CCSD(T)//ωB97X-D3(BJ) run on reaction WFCl(g) + e⁻ → WF(g) + Cl⁻(g) (remark: not checked against measurements; includes a large, rough spin-orbit shift; a ground state's spin is unsure) finished: thermochemical threshold at 0 K = 1.30 eV
ωB97M-V//ωB97X-D3(BJ) run on gas-phase dissociative ionization e⁻ + HfCl(OEt) → HfCl + OEt⁺ (rearranged) + 2 e⁻ (remark: not checked against measurements; the spin-orbit correction may lower a closed shell slightly too much) finished: thermochemical threshold at 0 K = 11.59 eV